Computed values

[HSE] WIrCo2 (Cmcm, orthorhombic), (010) face, 8.9 Å thick layer (remark: doubtful): electron work function = 5.01 eV
[GGA-PBEsol] Au4Cu4Ge (I4/mmm, tetragonal), (001) face, 5.7 Å thick layer: electron work function = 4.73 eV
[PBEsol+D3] Ba3Sr, (001)-oriented film, t_film ≈ 14 Å, surface ∥ parent {110}_cubic: electron work function = 2.51 eV
[HISS] FeCoPt4Ni4 (P4mm, tetragonal), (110) face, 7.5 Å thick layer (remark: doubtful: the cells may be in different spin or electronic states, so their differences needn't come from the stated change): electron work function = 4.64 eV
[GGA-PBEsol] CrRh8, (100)-oriented film, ~8 Å thick ({110} of the parent cubic lattice), outermost Rh replaced by Co (remark: doubtful): electron work function = 4.54 eV
[v2-sregTM] TiMoSe4, As substituting for Se (next to 1 Mo and 2 Ti) in a sheet, 12.5% As (remark: doubtful): electron work function = 5.56 eV
[HSE] CaNi2In2 (I4/mmm), (100) surface, 6.5 Å film: electron work function = 3.98 eV
[HSE] V9Cu (Cmmm, orthorhombic), (010) face, 7.9 Å thick layer: electron work function = 4.59 eV
[HSE12] Ag3Cu2 (P4/nmm, tetragonal), (101) face, 5.6 Å thick layer (remark: doubtful): electron work function = 4.26 eV
[BEEF-vdW] Sc3Co2Pd (P4/mmm, tetragonal), (110) face, 6.7 Å thick layer (remark: doubtful): electron work function = 4.04 eV
[HSE] VMo4Ge3 (I4/mcm, tetragonal), (101) face, 10.9 Å thick layer: electron work function = 4.33 eV
[GGA-PBEsol] Ag9Cu (P4/mmm, tetragonal), (101) face, 11.3 Å thick layer: electron work function = 4.32 eV
[r²SCAN] Au5Ag6Ga, (001)-oriented film, thickness ≈ 12 Å, indexed as {110} in the underlying tetragonal cell, Cd substituted for the outermost Ag (remark: doubtful): electron work function = 4.30 eV
[GGA-PBEsol] Y3Ru2Zn (P4/mmm, tetragonal), (110) face, 7.2 Å thick layer: electron work function = 3.77 eV
[r²SCAN] Nb2WS4Se2, Sb(Se) in a sheet, site fraction 1/8 (remark: doubtful): electron work function = 5.93 eV
[HSE] ThCd2 (P6/mmm, hexagonal), (10-11) face, 13.3 Å thick layer: electron work function = 3.60 eV
[GAM] MgSc5Se6 (C2/m, monoclinic), (010) face, 11.5 Å thick layer: electron work function = 3.06 eV
[GGA-PBEsol] CaLaCuGa (F-43m, cubic), (110) face, 7.7 Å thick layer: electron work function = 3.27 eV
[r²SCAN] CuGaGe (F-43m, cubic), (110) face, 4.1 Å thick layer: electron work function = 4.53 eV
[r²SCAN] HfPd4Al3 (R-3m, rhombohedral), (11-20) face, 8.8 Å thick layer: electron work function = 4.48 eV
[vdW-DF3-opt2] Zr2ZnSi (Amm2, orthorhombic), (010) face, 5.7 Å thick layer: electron work function = 4.11 eV
[GGA-PBEsol] NiZnAl4 (I41/amd), (110) surface, 8.2 Å film: electron work function = 4.52 eV
[r²SCAN+SOC] ScHfP2 (I41/amd), (110) surface, 9.2 Å film: electron work function = 3.79 eV
[r²SCAN] TiCu4 (Pnma), (001) surface, 6.4 Å film: electron work function = 4.78 eV